Simulation summary

According to ωB97M-V/SMD//B3LYP-D4, the first intermediate in the aqueous cleavage of the V-O bond of VO(OH)2-OVO(OH)2 (a cluster model of V2O5) by HF with H3O⁺ (3 further explicit waters, etchant at 1 mol/L, its parts already together, a path on which the metal first binds the new group; at this point: with the bond whole and a new group other than water on the metal) has a V-O Wiberg bond order (bond to the leaving group) of 0.77, an intrinsic atomic orbital charge on the central V of 1.51 e, an intrinsic atomic orbital charge on the leaving O of -0.74 e and a V-F Wiberg bond order (new bond) of 0.68.

At the ωB97M-V/SMD//B3LYP-D4 level, the second intermediate in the aqueous cleavage of the V-O bond of VO(OH)2-OVO(OH)2 (a cluster model of V2O5) by HF with H3O⁺ (3 further explicit waters, etchant at 1 mol/L, its parts already together, a path on which the metal first binds the new group; at this point: with the bond whole and a new group other than water on the metal) shows a V-O Wiberg bond order (bond to the leaving group) of 0.34, an intrinsic atomic orbital charge on the central V of 1.48 e, an intrinsic atomic orbital charge on the leaving O of -0.74 e and a V-F Wiberg bond order (new bond) of 0.62.

At the ωB97M-V/SMD//B3LYP-D4 level, the first intermediate along the pathway for aqueous V–O cleavage by H3PO4 in V2O5 modeled as the VO(OH)2-OVO(OH)2 cluster (3 further explicit waters, etchant at 1 mol/L, a path on which the metal first binds the new group; at this point: with the bond whole and a new group other than water on the metal) shows a V-O Wiberg bond order (bond to the leaving group) of 0.71, an intrinsic atomic orbital charge on the central V of 1.44 e and an intrinsic atomic orbital charge on the leaving O of -0.75 e.

At the ωB97M-V/SMD//B3LYP-D4 level, the transition state in the aqueous cleavage of the V-O bond of VO(OH)2-OVO(OH)2 (a cluster model of V2O5) by OH⁻ (3 further explicit waters, etchant at 1 mol/L, hydrolysis; at this point: V-O breaks) shows a V-O Wiberg bond order (bond to the leaving group) of 0.11, an intrinsic atomic orbital charge on the central V of 1.43 e and an intrinsic atomic orbital charge on the leaving O of -0.74 e.